Relaxed structures from a DFT study of Ag on Zn's site next to a vacancy of O in ZnO (P63mc)

They can include metastable forms and reference structures, such as a clean host or a free molecule. Learned potentials proposed many of the starting structures, and made any amorphous part.

A periodic cell (AgO149Zn149, charge +1), relaxed in r2SCAN:
299
Lattice="16.1778 0 0 -8.0889 14.0103 0 0 0 15.6339" pbc="T T T"
Zn 3.22 1.914 0.016
Zn 6.497 1.918 0.005
Zn 4.853 4.689 0.003
Zn 8.093 4.667 0
Zn -3.217 7.439 0.004
Zn 9.676 7.425 0.005
Zn 0.004 7.473 0.001
Zn 6.454 7.462 0.003
Zn -1.612 10.27 0.034
Zn 1.619 10.27 0.001
Zn 8.041 10.264 0.016
Zn 0.037 13.076 0.004
Zn -4.894 9.959 0.142
Zn -2.983 13.269 0.142
O 0.013 1.86 1.969
O 3.248 1.872 1.989
O 6.465 1.859 1.977
O 9.704 1.866 1.973
O 12.947 1.865 1.968
O -1.618 4.671 1.972
O 1.618 4.671 1.969
O 4.858 4.67 1.979
O 8.092 4.668 1.975
O 11.325 4.673 1.973
O -3.237 7.482 1.976
O -0.005 7.475 1.976
O 3.234 7.473 1.973
O 6.474 7.468 1.979
O 9.711 7.482 1.977
O -4.843 10.263 2.017
O -1.622 10.276 2
O 1.612 10.277 1.977
O 4.852 10.273 1.969
O 8.092 10.262 1.989
O -3.22 13.072 2.017
O -0.009 13.072 1.976
O 3.235 13.076 1.972
O 6.485 13.069 1.969
O -6.424 13.049 2.107
Zn 1.624 0.918 2.6
Zn 8.093 0.935 2.611
Zn 11.33 0.934 2.598
Zn 14.569 0.929 2.589
Zn 0.002 3.727 2.591
Zn 3.233 3.747 2.607
Zn 6.473 3.739 2.609
Zn 9.711 3.733 2.605
Zn 12.944 3.731 2.598
Zn -1.615 6.53 2.608
Zn 1.617 6.537 2.6
Zn 4.849 6.54 2.605
Zn 8.087 6.535 2.609
Zn 11.326 6.534 2.611
Zn 0.011 9.333 2.618
Zn 3.236 9.341 2.6
Zn 6.46 9.337 2.607
Zn 1.626 12.143 2.608
Zn 4.862 12.144 2.591
Zn 8.105 12.145 2.6
Zn 4.846 0.965 2.661
Zn -3.205 9.32 2.668
Zn 9.676 9.33 2.661
Zn -4.835 12.131 2.685
Zn -1.585 12.125 2.668
O 1.624 0.935 4.594
O 4.858 0.927 4.619
O 8.089 0.932 4.585
O 11.322 0.934 4.574
O 14.559 0.934 4.569
O -0.001 3.738 4.57
O 3.238 3.738 4.582
O 6.473 3.733 4.583
O 9.707 3.736 4.58
O 12.941 3.737 4.574
O -1.62 6.54 4.582
O 1.615 6.541 4.576
O 4.852 6.539 4.58
O 8.092 6.538 4.583
O 11.326 6.539 4.585
O -3.234 9.337 4.625
O -0.003 9.342 4.592
O 3.232 9.341 4.576
O 6.47 9.337 4.582
O 9.715 9.339 4.619
O -4.826 12.126 4.649
O -1.615 12.142 4.625
O 1.615 12.143 4.582
O 4.851 12.142 4.57
O 8.091 12.136 4.594
Zn -0.002 1.869 5.194
Zn 3.23 1.876 5.219
Zn 6.483 1.874 5.226
Zn 9.711 1.869 5.21
Zn 12.943 1.867 5.197
Zn -1.617 4.666 5.202
Zn 1.614 4.672 5.2
Zn 4.855 4.673 5.208
Zn 8.091 4.669 5.211
Zn 11.326 4.666 5.21
Zn -3.234 7.456 5.232
Zn 0.001 7.469 5.213
Zn 3.233 7.473 5.205
Zn 6.469 7.469 5.208
Zn 9.707 7.459 5.226
Zn -1.608 10.269 5.247
Zn 1.621 10.275 5.213
Zn 4.85 10.276 5.2
Zn 8.079 10.275 5.219
Zn -6.469 13.075 5.211
Zn 0.014 13.083 5.232
Zn 3.239 13.077 5.202
Zn 6.469 13.077 5.194
Zn -4.85 10.264 5.272
Zn -3.225 13.078 5.272
O -0.006 1.873 7.174
O 3.239 1.875 7.196
O 6.477 1.871 7.2
O 9.705 1.869 7.187
O 12.936 1.871 7.175
O -1.622 4.673 7.18
O 1.614 4.675 7.177
O 4.856 4.672 7.184
O 8.09 4.669 7.188
O 11.323 4.671 7.187
O -3.237 7.47 7.206
O -0.004 7.473 7.19
O 3.232 7.474 7.182
O 6.47 7.469 7.184
O 9.707 7.466 7.2
O -4.853 10.275 7.249
O -1.617 10.273 7.219
O 1.615 10.277 7.19
O 4.847 10.274 7.177
O 8.084 10.268 7.196
O -6.465 13.073 7.206
O -3.236 13.075 7.249
O 0.001 13.079 7.206
O 3.231 13.079 7.18
O 6.463 13.079 7.174
Zn 1.61 0.946 7.791
Zn 8.095 0.939 7.827
Zn 11.325 0.935 7.81
Zn 14.554 0.937 7.795
Zn 4.856 0.952 7.822
Zn -0.003 3.741 7.801
Zn 3.232 3.75 7.806
Zn 6.471 3.743 7.816
Zn 9.708 3.735 7.814
Zn 12.942 3.735 7.81
Zn -1.614 6.532 7.821
Zn 1.617 6.539 7.812
Zn 4.849 6.541 7.809
Zn 8.082 6.534 7.816
Zn 11.323 6.53 7.827
Zn -3.227 9.329 7.838
Zn 0.009 9.335 7.826
Zn 3.235 9.34 7.812
Zn 6.457 9.336 7.806
Zn 9.692 9.329 7.822
Zn -1.604 12.14 7.838
Zn 1.624 12.142 7.821
Zn 4.848 12.142 7.801
Zn 8.075 12.143 7.791
Zn -4.861 12.146 7.86
O 4.856 0.949 9.805
O 8.089 0.936 9.806
O 11.322 0.935 9.789
O 14.552 0.938 9.772
O 1.609 0.955 9.775
O -0.003 3.748 9.778
O 6.468 3.742 9.794
O 9.706 3.736 9.794
O 12.94 3.737 9.789
O 3.231 3.751 9.783
O -1.619 6.539 9.8
O 1.614 6.542 9.789
O 4.847 6.542 9.786
O 8.082 6.537 9.794
O 11.323 6.537 9.806
O -3.231 9.334 9.823
O -0.001 9.34 9.804
O 3.23 9.341 9.789
O 6.456 9.336 9.783
O 9.695 9.33 9.805
O -1.61 12.14 9.823
O 1.616 12.142 9.8
O 4.841 12.139 9.778
O 8.066 12.139 9.775
O -4.862 12.147 9.878
Zn -0.019 1.884 10.398
Zn 3.227 1.889 10.399
Zn 6.48 1.884 10.424
Zn 9.712 1.871 10.422
Zn 12.94 1.869 10.414
Zn -1.62 4.667 10.418
Zn 1.611 4.676 10.416
Zn 4.848 4.678 10.414
Zn 8.089 4.67 10.417
Zn 11.325 4.664 10.422
Zn -3.234 7.456 10.432
Zn 0.002 7.469 10.423
Zn 3.232 7.474 10.416
Zn 6.461 7.472 10.414
Zn 9.697 7.456 10.424
Zn -4.862 10.233 10.394
Zn -1.608 10.268 10.435
Zn 1.621 10.274 10.423
Zn 4.845 10.277 10.416
Zn 8.066 10.271 10.399
Zn -6.532 13.111 10.363
Zn -3.205 13.104 10.394
Zn 0.015 13.083 10.432
Zn 3.236 13.079 10.418
Zn 6.447 13.084 10.398
O -0.022 1.881 12.369
O 3.239 1.882 12.372
O 6.473 1.872 12.406
O 9.705 1.868 12.402
O 12.937 1.871 12.392
O -1.623 4.673 12.396
O 1.61 4.672 12.394
O 4.851 4.675 12.392
O 8.091 4.669 12.396
O 11.323 4.671 12.402
O -3.242 7.477 12.416
O -0.005 7.477 12.402
O 3.229 7.476 12.394
O 6.465 7.472 12.392
O 9.704 7.469 12.406
O -4.866 10.276 12.429
O -1.627 10.279 12.42
O 1.611 10.276 12.402
O 4.847 10.279 12.394
O 8.078 10.264 12.372
O -6.519 13.104 12.381
O -3.243 13.086 12.429
O -0.008 13.079 12.416
O 3.23 13.079 12.396
O 6.449 13.088 12.369
Zn -4.897 12.167 12.635
Zn 8.093 0.942 13.029
Zn 11.327 0.935 13.024
Zn 14.556 0.936 13.021
Zn 1.601 0.985 13.011
Zn 4.842 0.973 13.01
Zn -0.006 3.737 13.028
Zn 3.23 3.748 13.022
Zn 6.467 3.75 13.016
Zn 9.707 3.736 13.025
Zn 12.943 3.733 13.024
Zn -1.615 6.533 13.022
Zn 1.616 6.539 13.023
Zn 4.846 6.542 13.02
Zn 8.074 6.535 13.016
Zn 11.319 6.531 13.029
Zn -3.231 9.334 13.027
Zn 0.003 9.338 13.031
Zn 3.234 9.341 13.023
Zn 6.458 9.339 13.022
Zn 9.667 9.33 13.01
Zn -1.611 12.141 13.027
Zn 1.624 12.142 13.022
Zn 4.849 12.147 13.028
Zn 8.036 12.131 13.011
O 1.664 1.026 14.944
O 8.033 12.057 14.944
O 8.078 0.93 15.013
O 11.325 0.934 15.002
O 14.571 0.927 14.997
O 4.852 0.962 14.997
O -0.001 3.729 15.003
O 9.707 3.736 15.004
O 12.942 3.735 15.002
O 3.247 3.767 14.997
O 6.469 3.753 14.997
O -1.614 6.538 15.003
O 1.612 6.543 15.001
O 4.844 6.543 14.997
O 8.073 6.531 14.997
O 11.323 6.549 15.013
O -0.017 9.35 15.012
O 3.228 9.342 15.001
O 6.45 9.314 14.997
O 9.682 9.328 14.997
O -3.251 9.364 15.018
O -1.647 12.143 15.018
O 1.62 12.138 15.003
O 4.859 12.147 15.003
Ag -6.089 12.855 15.506
Zn 0.03 1.836 15.621
Zn 9.714 1.867 15.631
Zn 12.955 1.86 15.624
Zn -1.611 4.657 15.629
Zn 1.611 4.671 15.623
Zn 11.329 4.663 15.631
Zn 3.23 7.475 15.629
Zn 4.849 10.279 15.623
Zn 3.25 13.077 15.629
Zn 6.514 13.066 15.621

A periodic cell (AgO149Zn149, charge -1), relaxed in r2SCAN:
299
Lattice="16.1778 0 0 -8.0889 14.0103 0 0 0 15.6339" pbc="T T T"
Zn 9.706 1.868 0
Zn 11.325 4.673 -0.001
Zn -4.856 10.276 0.002
Zn -0.002 13.074 -0.001
Zn 6.471 13.076 0
O -0.004 1.863 1.975
O 3.237 1.861 1.971
O 6.472 1.866 1.977
O 9.706 1.868 1.981
O 12.939 1.868 1.979
O -1.624 4.672 1.963
O 1.616 4.656 1.965
O 4.856 4.668 1.971
O 8.09 4.67 1.978
O 11.322 4.672 1.98
O -3.243 7.475 1.971
O -0.019 7.483 1.986
O 3.246 7.481 1.965
O 6.477 7.474 1.971
O 9.707 7.474 1.978
O -4.856 10.275 1.982
O -1.625 10.279 1.971
O 1.613 10.278 1.963
O 4.856 10.279 1.975
O 8.089 10.275 1.977
O -6.472 13.075 1.977
O -3.237 13.075 1.978
O -0.003 13.077 1.98
O 3.234 13.078 1.979
O 6.471 13.076 1.98
Zn 1.619 6.537 2.548
Zn 1.617 0.936 2.598
Zn 4.852 0.934 2.602
Zn 8.088 0.933 2.606
Zn 11.323 0.934 2.607
Zn 14.558 0.935 2.603
Zn -0.002 3.74 2.586
Zn 3.232 3.737 2.585
Zn 6.47 3.737 2.599
Zn 9.706 3.737 2.606
Zn 12.944 3.739 2.599
Zn -1.625 6.537 2.596
Zn 4.851 6.541 2.585
Zn 8.088 6.539 2.602
Zn 11.324 6.54 2.606
Zn -3.235 9.339 2.604
Zn -0.003 9.347 2.596
Zn 3.231 9.34 2.586
Zn 6.469 9.34 2.598
Zn 9.705 9.34 2.606
Zn -4.855 12.143 2.606
Zn -1.62 12.141 2.606
Zn 1.616 12.139 2.599
Zn 4.851 12.143 2.603
Zn 8.088 12.142 2.606
O 1.618 6.538 4.544
O 1.617 0.932 4.579
O 4.854 0.932 4.582
O 8.089 0.933 4.586
O 11.324 0.934 4.586
O 14.558 0.933 4.583
O -0.006 3.735 4.57
O 3.237 3.732 4.569
O 6.474 3.734 4.579
O 9.707 3.736 4.586
O 12.941 3.736 4.58
O -1.625 6.537 4.575
O 4.857 6.538 4.569
O 8.091 6.538 4.582
O 11.325 6.54 4.586
O -3.236 9.34 4.585
O -0.003 9.347 4.575
O 3.233 9.346 4.57
O 6.472 9.341 4.579
O 9.706 9.34 4.587
O -4.854 12.142 4.587
O -1.619 12.141 4.586
O 1.617 12.143 4.58
O 4.853 12.144 4.583
O 8.089 12.142 4.586
Zn 0 1.872 5.203
Zn 3.234 1.87 5.204
Zn 6.47 1.868 5.211
Zn 9.706 1.868 5.213
Zn 12.942 1.87 5.212
Zn -1.617 4.673 5.208
Zn 1.617 4.676 5.181
Zn 4.851 4.671 5.195
Zn 8.088 4.671 5.211
Zn 11.326 4.671 5.212
Zn -3.232 7.472 5.217
Zn 0.004 7.47 5.178
Zn 3.23 7.47 5.181
Zn 6.469 7.472 5.204
Zn 9.707 7.472 5.214
Zn -4.853 10.273 5.213
Zn -1.616 10.271 5.217
Zn 1.616 10.272 5.208
Zn 4.85 10.272 5.203
Zn 8.086 10.274 5.213
Zn -6.472 13.078 5.213
Zn -3.235 13.076 5.214
Zn 0 13.074 5.212
Zn 3.234 13.075 5.212
Zn 6.47 13.077 5.212
O 0 1.868 7.181
O 3.236 1.866 7.181
O 6.471 1.867 7.189
O 9.707 1.868 7.192
O 12.942 1.871 7.19
O -1.618 4.678 7.185
O 1.618 4.671 7.16
O 4.855 4.669 7.172
O 8.089 4.671 7.189
O 11.325 4.671 7.191
O -3.228 7.47 7.195
O 0 7.472 7.153
O 3.234 7.471 7.16
O 6.473 7.473 7.181
O 9.709 7.471 7.193
O -4.852 10.273 7.193
O -1.613 10.269 7.195
O 1.61 10.27 7.185
O 4.854 10.274 7.181
O 8.088 10.274 7.192
O -6.471 13.077 7.192
O -3.233 13.074 7.193
O 0 13.075 7.191
O 3.233 13.075 7.19
O 6.47 13.077 7.191
Zn 1.618 0.939 7.818
Zn 4.85 0.935 7.82
Zn 8.088 0.933 7.818
Zn 11.326 0.933 7.82
Zn 14.562 0.937 7.818
Zn 0.005 3.742 7.805
Zn 3.232 3.742 7.802
Zn 6.466 3.738 7.815
Zn 9.707 3.737 7.818
Zn 12.949 3.741 7.82
Zn -1.597 6.546 7.828
Zn 1.612 6.541 7.8
Zn 4.846 6.538 7.802
Zn 8.086 6.54 7.82
Zn 11.33 6.539 7.821
Zn -3.233 9.338 7.822
Zn 0.003 9.318 7.828
Zn 3.233 9.333 7.805
Zn 6.467 9.338 7.818
Zn 9.706 9.34 7.821
Zn -4.853 12.143 7.821
Zn -1.616 12.137 7.821
Zn 1.617 12.134 7.82
Zn 4.852 12.138 7.818
Zn 8.088 12.143 7.82
O 1.618 0.937 9.795
O 4.852 0.931 9.797
O 8.089 0.931 9.796
O 11.326 0.933 9.798
O 14.56 0.935 9.794
O -0.005 3.737 9.774
O 3.238 3.737 9.772
O 6.472 3.735 9.792
O 9.709 3.737 9.796
O 12.949 3.743 9.797
O 1.602 6.547 9.76
O 4.853 6.535 9.772
O 8.09 6.54 9.797
O 11.335 6.542 9.8
O -1.585 6.557 9.804
O -3.235 9.34 9.8
O -0.001 9.302 9.804
O 3.232 9.344 9.774
O 6.468 9.338 9.795
O 9.706 9.34 9.799
O -4.854 12.142 9.799
O -1.616 12.131 9.8
O 1.615 12.132 9.797
O 4.852 12.141 9.794
O 8.089 12.142 9.798
Zn 0.001 1.881 10.425
Zn 3.234 1.883 10.429
Zn 6.469 1.869 10.424
Zn 9.706 1.868 10.425
Zn 12.945 1.873 10.425
Zn -1.604 4.681 10.428
Zn 1.618 4.685 10.427
Zn 4.846 4.674 10.42
Zn 8.086 4.671 10.424
Zn 11.328 4.671 10.425
Zn -3.217 7.469 10.427
Zn 3.223 7.464 10.427
Zn 6.458 7.465 10.429
Zn 9.71 7.47 10.427
Zn -4.852 10.273 10.426
Zn -1.606 10.259 10.427
Zn 1.615 10.256 10.428
Zn 4.842 10.266 10.425
Zn 8.084 10.271 10.426
Zn -6.471 13.082 10.426
Zn -3.232 13.074 10.427
Zn 0.001 13.072 10.425
Zn 3.232 13.071 10.425
Zn 6.468 13.078 10.424
Zn 0.016 7.462 10.566
O -0.013 1.861 12.4
O 3.245 1.867 12.403
O 6.474 1.866 12.401
O 9.705 1.868 12.402
O 12.938 1.877 12.403
O 1.604 4.608 12.362
O -1.625 4.702 12.403
O 4.86 4.666 12.394
O 8.092 4.668 12.401
O 11.324 4.671 12.401
O -3.187 7.46 12.407
O 3.282 7.514 12.361
O 6.477 7.464 12.403
O 9.726 7.468 12.405
O -1.583 10.238 12.407
O -4.843 10.268 12.405
O 1.587 10.264 12.403
O 4.853 10.289 12.399
O 8.089 10.271 12.404
O -6.468 13.077 12.404
O -3.222 13.061 12.405
O -0.002 13.076 12.401
O 3.226 13.075 12.403
O 6.469 13.077 12.401
Ag 1.068 6.855 12.828
Zn 1.618 0.949 13.02
Zn 4.854 0.929 13.025
Zn 8.088 0.931 13.03
Zn 11.324 0.934 13.028
Zn 14.555 0.936 13.029
Zn 6.466 3.739 13.026
Zn 9.709 3.738 13.03
Zn 0.005 3.753 13.017
Zn 3.209 3.773 13.017
Zn 12.954 3.753 13.028
Zn 4.808 6.542 13.017
Zn 8.093 6.54 13.025
Zn 11.358 6.54 13.026
Zn -1.483 6.612 12.981
Zn 0.004 9.186 12.981
Zn -3.221 9.332 13.028
Zn 3.223 9.327 13.017
Zn 6.458 9.332 13.02
Zn 9.709 9.338 13.028
Zn -4.85 12.141 13.028
Zn -1.603 12.112 13.026
Zn 1.608 12.123 13.028
Zn 4.849 12.145 13.03
Zn 8.088 12.143 13.026
O 1.615 0.931 15.002
O 4.855 0.929 15.005
O 8.089 0.934 15.009
O 11.323 0.935 15.008
O 14.555 0.931 15.009
O -0.01 3.727 15.002
O 3.24 3.729 15.001
O 6.473 3.734 15.006
O 9.707 3.736 15.009
O 12.938 3.736 15.007
O -1.631 6.546 14.981
O 4.862 6.538 15.001
O 8.094 6.538 15.005
O 11.322 6.539 15.004
O -3.244 9.345 15.005
O -0.014 9.347 14.981
O 6.472 9.343 15.002
O 9.705 9.342 15.007
O 3.238 9.353 15.002
O -4.855 12.142 15.007
O -1.62 12.144 15.004
O 1.615 12.145 15.007
O 4.853 12.148 15.009
O 8.088 12.143 15.006
O 1.604 6.546 15.098
Zn -0.001 1.87 15.627
Zn 3.234 1.87 15.622
Zn 6.468 1.868 15.63
Zn 12.941 1.871 15.632
Zn -1.614 4.684 15.609
Zn 1.615 4.687 15.59
Zn 4.847 4.674 15.621
Zn 8.087 4.672 15.63
Zn -3.233 7.472 15.622
Zn -0.005 7.475 15.63
Zn 3.22 7.466 15.59
Zn 6.469 7.472 15.622
Zn 9.708 7.473 15.631
Zn -1.617 10.272 15.622
Zn 1.607 10.264 15.609
Zn 4.851 10.274 15.627
Zn 8.086 10.274 15.63
Zn -6.473 13.078 15.63
Zn -3.236 13.075 15.631
Zn 3.232 13.075 15.632

A periodic cell (AgO149Zn149, charge +2, net moment 1 μB), relaxed in HSEsol:
299
Lattice="16.0773 0 0 -8.0386 13.9233 0 0 0 15.5023" pbc="T T T"
Zn -0.02 1.94 0.011
Zn 6.497 1.924 0.001
Zn 4.847 4.677 0.004
Zn 9.621 7.334 0.001
Zn 6.411 7.387 0.004
Zn -1.596 10.203 0.027
Zn 6.348 12.97 0.011
Zn 3.316 1.975 0.059
Zn 7.985 10.064 0.059
Zn -4.841 9.767 0.16
Zn -2.841 13.232 0.16
O -6.449 13.005 1.94
O 6.428 1.846 1.959
O 0.006 1.862 1.963
O 3.235 1.866 1.999
O 9.649 1.851 1.953
O 12.872 1.851 1.95
O -1.611 4.649 1.959
O 1.609 4.643 1.957
O 4.833 4.64 1.965
O 8.047 4.636 1.957
O 11.26 4.641 1.953
O -3.224 7.448 1.957
O -0.009 7.432 1.957
O 3.214 7.426 1.956
O 6.436 7.417 1.965
O 9.653 7.433 1.959
O -4.833 10.213 1.988
O -1.623 10.219 1.98
O 1.598 10.215 1.957
O 4.822 10.208 1.957
O 8.04 10.188 1.999
O -3.223 13.002 1.988
O -0.024 12.991 1.957
O 3.207 12.993 1.959
O 6.429 12.987 1.963
Zn 8.05 0.929 2.587
Zn 11.261 0.928 2.578
Zn 14.472 0.926 2.583
Zn 1.611 0.964 2.601
Zn -0.002 3.73 2.587
Zn 3.217 3.744 2.602
Zn 6.439 3.717 2.589
Zn 9.656 3.707 2.58
Zn 12.865 3.706 2.578
Zn -1.61 6.501 2.586
Zn 1.603 6.504 2.576
Zn 4.818 6.5 2.586
Zn 8.039 6.488 2.589
Zn 11.259 6.487 2.587
Zn -3.194 9.275 2.646
Zn 0.003 9.28 2.588
Zn 3.207 9.282 2.576
Zn 6.404 9.265 2.602
Zn 8.009 12.046 2.601
Zn -4.839 12.076 2.591
Zn -1.591 12.052 2.646
Zn 1.603 12.067 2.586
Zn 4.807 12.06 2.587
Zn 4.831 0.963 2.657
Zn 9.62 9.257 2.657
O 8.038 0.927 4.544
O 11.257 0.927 4.538
O 14.475 0.925 4.543
O 0 3.713 4.545
O 6.433 3.709 4.546
O 9.649 3.711 4.54
O 12.864 3.711 4.538
O -1.615 6.504 4.544
O 1.602 6.502 4.537
O 4.822 6.498 4.545
O 8.043 6.498 4.546
O 11.255 6.498 4.544
O -0.009 9.287 4.546
O 3.209 9.285 4.537
O -4.835 12.073 4.541
O 1.598 12.07 4.544
O 4.823 12.067 4.545
O 1.61 0.919 4.553
O 4.822 0.921 4.595
O 3.214 3.715 4.557
O -3.228 9.293 4.587
O 6.428 9.282 4.557
O 9.652 9.286 4.595
O -1.624 12.072 4.587
O 8.048 12.069 4.553
Zn -0.005 1.861 5.169
Zn 3.207 1.868 5.186
Zn 6.445 1.862 5.183
Zn 9.652 1.856 5.163
Zn 12.863 1.856 5.161
Zn -1.611 4.643 5.162
Zn 4.828 4.645 5.167
Zn 8.044 4.638 5.164
Zn 11.257 4.636 5.163
Zn 1.603 4.651 5.166
Zn -3.22 7.418 5.182
Zn -0.002 7.427 5.164
Zn 3.211 7.428 5.158
Zn 6.43 7.42 5.167
Zn 9.649 7.41 5.183
Zn -4.828 10.227 5.218
Zn -1.601 10.207 5.195
Zn 1.605 10.211 5.164
Zn 4.812 10.209 5.166
Zn 8.024 10.211 5.186
Zn -6.436 12.998 5.21
Zn -3.232 12.99 5.218
Zn 0.004 13.002 5.182
Zn 3.212 12.996 5.162
Zn 6.424 12.997 5.169
O -0.001 1.857 7.132
O 3.21 1.86 7.146
O 6.437 1.857 7.14
O 9.648 1.855 7.125
O 12.863 1.855 7.124
O -1.611 4.643 7.124
O 1.604 4.645 7.126
O 4.826 4.641 7.127
O 8.043 4.638 7.125
O 11.256 4.64 7.125
O -3.22 7.426 7.14
O -0.004 7.428 7.125
O 3.212 7.427 7.12
O 6.432 7.422 7.127
O 9.649 7.42 7.14
O 1.603 10.213 7.125
O 4.817 10.211 7.126
O 8.033 10.213 7.146
O -0.003 12.998 7.14
O 3.212 12.996 7.124
O 6.43 12.995 7.132
O -4.827 10.232 7.186
O -1.609 10.211 7.151
O -6.427 12.993 7.178
O -3.236 12.987 7.186
Zn 4.827 0.946 7.745
Zn 11.256 0.929 7.743
Zn 14.465 0.931 7.746
Zn -0.003 3.72 7.741
Zn 3.214 3.729 7.741
Zn 6.434 3.72 7.746
Zn 9.65 3.711 7.743
Zn 12.862 3.71 7.743
Zn -1.606 6.496 7.746
Zn 1.606 6.502 7.741
Zn 4.818 6.5 7.738
Zn 8.034 6.491 7.746
Zn 3.21 9.281 7.741
Zn 6.416 9.275 7.741
Zn 9.633 9.27 7.745
Zn 1.61 12.065 7.746
Zn 4.815 12.065 7.741
Zn 1.601 0.944 7.759
Zn 8.048 0.933 7.755
Zn 11.255 6.487 7.755
Zn -3.21 9.274 7.755
Zn 0.007 9.278 7.751
Zn -4.835 12.073 7.835
Zn -1.598 12.066 7.755
Zn 8.021 12.065 7.759
O 1.604 0.947 9.735
O 4.831 0.95 9.716
O 8.044 0.929 9.72
O 11.258 0.928 9.708
O 14.472 0.927 9.714
O 0 3.722 9.707
O 3.215 3.728 9.704
O 6.433 3.719 9.709
O 9.651 3.71 9.708
O 12.864 3.709 9.708
O -1.606 6.499 9.711
O 1.605 6.503 9.704
O 4.817 6.501 9.7
O 8.034 6.492 9.709
O 11.256 6.493 9.72
O -3.208 9.274 9.726
O -0.001 9.282 9.715
O 3.21 9.282 9.704
O 6.417 9.275 9.704
O 9.632 9.264 9.716
O -1.597 12.064 9.726
O 1.607 12.064 9.711
O 4.815 12.062 9.707
O 8.02 12.06 9.735
O -4.841 12.077 9.862
Zn -0.021 1.881 10.328
Zn 3.224 1.886 10.313
Zn 6.45 1.875 10.328
Zn 9.656 1.858 10.328
Zn 12.86 1.857 10.328
Zn -1.611 4.643 10.319
Zn 8.045 4.637 10.321
Zn 11.258 4.632 10.328
Zn 1.607 4.652 10.322
Zn 4.826 4.651 10.317
Zn -3.211 7.407 10.331
Zn 0.003 7.425 10.325
Zn 3.213 7.427 10.32
Zn 6.423 7.418 10.317
Zn 9.64 7.399 10.328
Zn -4.831 10.14 10.293
Zn -1.597 10.204 10.332
Zn 1.61 10.208 10.325
Zn 4.813 10.205 10.322
Zn 8.017 10.188 10.313
Zn -6.509 13.04 10.32
Zn -3.158 13.037 10.293
Zn 0.018 13 10.331
Zn 3.212 12.997 10.319
Zn 6.399 13 10.328
O 12.873 1.85 12.297
O -0.006 1.87 12.299
O 3.241 1.879 12.281
O 6.447 1.862 12.298
O 9.657 1.853 12.295
O -1.612 4.645 12.285
O 1.61 4.646 12.289
O 4.834 4.647 12.282
O 8.051 4.633 12.287
O 11.262 4.634 12.295
O -3.219 7.427 12.302
O -0.003 7.432 12.291
O 3.213 7.427 12.284
O 6.431 7.414 12.282
O 9.649 7.409 12.298
O -4.837 10.194 12.314
O -1.618 10.216 12.304
O 1.601 10.209 12.291
O 4.82 10.205 12.289
O 8.032 10.176 12.281
O -3.208 13.015 12.314
O -0.003 12.997 12.302
O 3.209 12.997 12.285
O 6.416 12.993 12.299
Zn -4.839 12.076 12.395
O -6.479 13.022 12.38
Zn 8.054 0.933 12.908
Zn 11.263 0.925 12.907
Zn 14.473 0.926 12.914
Zn 1.625 1.018 12.887
Zn 4.838 0.967 12.9
Zn -0.002 3.738 12.903
Zn 3.225 3.745 12.908
Zn 6.437 3.728 12.897
Zn 9.654 3.708 12.906
Zn 12.869 3.707 12.907
Zn -1.601 6.495 12.898
Zn 1.608 6.505 12.905
Zn 4.817 6.501 12.9
Zn 8.029 6.484 12.897
Zn 11.258 6.481 12.908
Zn -3.204 9.27 12.901
Zn 0.003 9.28 12.91
Zn 3.209 9.278 12.905
Zn 6.408 9.257 12.909
Zn 9.62 9.25 12.9
Zn 7.969 12.006 12.887
Zn -1.592 12.063 12.901
Zn 1.613 12.062 12.898
Zn 4.8 12.056 12.903
O 8.046 0.92 14.883
O 11.272 0.921 14.875
O 14.516 0.901 14.888
O 4.853 0.97 14.877
O 1.704 1.185 14.863
O 6.439 3.737 14.867
O 9.658 3.706 14.875
O 12.877 3.701 14.875
O -0.001 3.758 14.868
O 3.244 3.777 14.871
O -1.594 6.501 14.865
O 1.604 6.512 14.869
O 4.809 6.505 14.864
O 8.022 6.478 14.867
O 11.264 6.495 14.883
O 6.389 9.225 14.871
O 9.625 9.235 14.877
O -3.21 9.284 14.88
O -0.016 9.291 14.878
O 3.2 9.278 14.869
O 7.864 11.854 14.863
O 4.783 12.044 14.868
O -1.607 12.061 14.88
O 1.611 12.053 14.865
Ag -6.779 13.196 15.358
Zn 12.882 1.845 15.49
Zn 9.671 1.853 15.494
Zn 8.057 4.63 15.498
Zn 11.269 4.621 15.494
Zn -1.612 4.653 15.5
Zn 1.616 4.666 15.494
Zn -3.183 7.375 15.5
Zn 0.008 7.432 15.496
Zn 3.21 7.429 15.494
Zn 1.606 10.2 15.496
Zn 4.806 10.19 15.494
Zn 0.06 12.992 15.5
Zn 3.203 12.993 15.5
